Crystal & Symmetry & System & Functional & Remark & Result \\
\hline
F_S in freestanding 1L MoS$_{2}$ (2H phase, biaxial strain ε = −2%) & - & - & dielectric-dependent range-separated hybrid r2SCAN & - & upper limit of the stable charge-state range 1 e; lower end of the range of stable charges -1 e \\
Ge$_{4}$SeS$_{3}$ & P$\bar{1}$ & antimony substitutional on germanium, ordered-alloy cell, site 2i, S coordination number 3, mean interatomic distance to these S atoms 2.44 Å & r2SCAN+rVV10 with HSE06 band edges & this method missed its lab check & max. stable charge state q 1 e; lowest stable net charge -1 e \\
Zn$_{7}$MgSe$_{8}$ & F$\bar{4}$3m & bismuth substitutional on magnesium, ordered phase of the alloy & r2SCAN with HSE06 band edges & a further charge may be stable & max. stable charge state q 1 e; lowest stable net charge 0.00 e \\
cuprite (Cu$_{2}$O) & - & interstitial manganese atom & r2SCAN with HSE06 band edges & a lower state may be missing; a further charge may be stable & max. stable charge state q 2 e; lowest stable net charge 0.00 e \\